Simulation summary

Calculations on an adsorbate layer of SiF on Mo5Si3(110) with Si termination (periodic surface cell of 1.01 square nanometres) with rev-vdW-DF2 yield a work function (1.0 per nm²) of 5.01 eV, a mean Bader charge per adsorbate (1.0 per nm²) of -0.06 e, a work function (4.0 per nm²) of 5.58 eV, a mean Bader charge per adsorbate (4.0 per nm²) of -0.04 e, a work function (8.0 per nm²) of 6.25 eV and a mean Bader charge per adsorbate (8.0 per nm²) of -0.03 e.

Calculations on Al adatom overlayer on Ir(211) (periodic surface cell of 1.09 square nanometres) with rev-vdW-DF2 yield a work function (7.3 per nm²) of 4.55 eV, a mean Bader charge per adsorbate (7.3 per nm²) of 1.40 e, a work function (11.0 per nm²) of 4.46 eV, a mean Bader charge per adsorbate (11.0 per nm²) of 1.29 e, a work function (14.6 per nm²) of 4.51 eV and a mean Bader charge per adsorbate (14.6 per nm²) of 1.11 e.

Calculations on a suspended (111)-oriented film, 1.89 nm in thickness, of scandium trialuminide in #221 (8 atomic planes, ordered array of 3.5 H adatoms per nm² on the upper surface) with r2SCAN meta-GGA (remark: this method missed its lab check on elements' work functions) yield a work function (mean of the top and bottom faces) of 4.27 eV.

Calculations on Ta adlayer on the Al-terminated Al3Ta(110) surface (periodic surface cell of 1.4 square nanometres) with rev-vdW-DF2 (remark: lies above a mixture of thinner and denser layers in rev-vdW-DF2) yield a work function (8.6 per nm²) of 4.44 eV, a mean Bader charge per adsorbate (8.6 per nm²) of -0.23 e, a work function (11.5 per nm²) of 4.12 eV, a mean Bader charge per adsorbate (11.5 per nm²) of -0.23 e, a work function (12.9 per nm²) of 4.26 eV and a work function (15.8 per nm²) of 4.00 eV.

With rev-vdW-DF2, we obtain for CO-covered Mo(111) (periodic surface cell of 1.2 square nanometres) (remark: lies above a mixture of thinner and denser layers in rev-vdW-DF2) a work function (17.5 per nm²) of 6.03 eV and a mean Bader charge per adsorbate (17.5 per nm²) of -0.47 e.

With r2SCAN+rVV10, we obtain for initially bare Au(100), after adsorbing 0.7 Br per nm² (1.34 nm² cell) (remark: this method missed its lab check on level shifts) a work function of 5.29 eV and a change in work function from the unmodified surface of 0.17 eV.

Calculations on a suspended (110)-oriented film, 0.75 nm in thickness, of cobalt disilicide in #225 (4 atomic planes, ordered array of 5 N adatoms per nm² on the upper surface) with r2SCAN meta-GGA (remark: this method missed its lab check on elements' work functions) yield a work function (mean of the top and bottom faces) of 5.26 eV.

Calculations on OH-covered W(110) (periodic surface cell of 1.14 square nanometres) with rev-vdW-DF2 yield a work function (12.3 per nm²) of 3.64 eV, a mean Bader charge per adsorbate (12.3 per nm²) of -0.60 e, a work function (14.1 per nm²) of 3.56 eV, a mean Bader charge per adsorbate (14.1 per nm²) of -0.59 e, a work function (14.9 per nm²) of 3.68 eV and a mean Bader charge per adsorbate (14.9 per nm²) of -0.58 e.